Within GGA-PBEsol, CrGe2 (I4/mmm) is found to have an elastic constant C13 of 90.36 GPa, an elastic constant C33 of 304.6 GPa, an elastic constant C44 of 148.7 GPa, a Poisson's ratio (Hill average) of 0.189, a longitudinal speed of sound in a polycrystal of 6.398 km/s and a transverse speed of sound in a polycrystal of 3.964 km/s.

Within r²SCAN, Nb2TiSiC4 (P3m1) (remark: without LO-TO splitting) is found to have a highest zone-center phonon frequency of 733 cm⁻¹.

Within rMS-RPBEl, Rb2NaIrCl6 (I4/m) is found to have a volume of 29 Å³ per atom.

In3Ga3SSe5 (Cm) was studied in SevenNet-0+D3(BJ) (machine-learned potential), where its bulk modulus equals 28 GPa.